Computed values

Compound, System, Functional, Remark, Result
bare (0001) face of ruthenium, "reaction [C12H28NSi]* + Ru(EtCp)2 → EtCp* + [C12H28NSi]Ru(EtCp)* (Ru(EtCp)2 = bis(ethylcyclopentadienyl)ruthenium) at a full inhibitor layer of (dimethylamino)dimethyl(octyl)silane (bound by SiMe2(nOct)(NMe2) → SiC12H28N* + ½ H2; 1.9 per nm²), 1.57 nm² cell", rev-vdW-DF2//r²SCAN+rVV10, "not checked against measurements; from a constrained structure, not a true saddle", energy of the transition state with respect to the separated reactants 3.73 eV; activation energy E_a referenced to the adsorbed state 4.58 eV
bare W(110), "reaction [C4H9S]* + HfI4 → I* + [C4H9S]HfI3 at a full inhibitor layer of butanethiol (bound by BuSH → C4H9S* + ½ H2; 6.1 per nm²), 1.48 nm² cell", rev-vdW-DF2//r²SCAN+rVV10, "not checked against measurements; an inhibitor lifts off the surface, over an unknown barrier; from a constrained structure, not a true saddle", energy of the transition state with respect to the separated reactants 3.66 eV; activation energy E_a referenced to the adsorbed state 4.06 eV
amorphous HfO2 with 6.7 OH/nm², "reaction O-H* + HfCl4 → O-HfCl3* + HCl at a full inhibitor layer of imidazole (bound by imidazole + OH* → C3H3N2* + H2O; 3.3 per nm²), 1.19 nm² cell", HSE06-D3(BJ)//r²SCAN+rVV10, not checked against measurements; an unconfirmed saddle; one patch of a glass that a learned potential made, "energy of the transition state with respect to the separated reactants -1.20 eV; activation energy E_a referenced to the adsorbed state 1.18 eV; increase in TS energy caused by the inhibitor, relative to the uninhibited surface, each at its best site 0.57 eV"
bare TiN(100) surface, "reaction MoO2Cl2 → MoO2Cl2* (between the inhibitors) at a full inhibitor layer of isopropanol (bound by iPrOH → C3H7O* + ½ H2; 5.0 per nm²), less one molecule per cell,, 1.78 nm² cell", optB88-vdW//r²SCAN+rVV10, not checked against measurements; a lower path may exist; the top may be a constrained point on the way into the layer, energy of the transition state with respect to the separated reactants -0.99 eV; activation energy E_a referenced to the adsorbed state 0.60 eV
bare (111) face of copper, "reaction RuO4 → RuO3* + O* at a full inhibitor layer of butyl(dimethylamino)dimethylsilane (bound by SiMe2(nBu)(NMe2) → SiC8H20N* + ½ H2; 1.3 per nm²), 1.48 nm² cell", r²SCAN+rVV10, not checked against measurements, "energy of the transition state with respect to the separated reactants -3.01 eV; activation energy E_a referenced to the adsorbed state 1.07 eV; increase in TS energy caused by the inhibitor, relative to the uninhibited surface, each at its best site -0.20 eV; reaction energy from the separated reactants to the adsorbed products -3.16 eV"
amorphous SiO2 with 4.1 OH/nm², "reaction O-[C4H12NSi]* + Mo(NMe2)4 → O-Mo(NMe2)3* + [C4H12NSi]NMe2 (Mo(NMe2)4 = tetrakis(dimethylamido)molybdenum) at a full inhibitor layer of bis(dimethylamino)dimethylsilane (bound by SiMe2(NMe2)2 + H* → SiC4H12N* + C2H7N; 2.1 per nm²), less one molecule per cell,, 1.45 nm² cell", rev-vdW-DF2//r²SCAN+rVV10, not checked against measurements; an unconfirmed saddle; one patch of a glass that a learned potential made; the reference layer relaxed to a lower form; the slab has a lower form, energy of the transition state with respect to the separated reactants 1.46 eV; activation energy E_a referenced to the adsorbed state 2.11 eV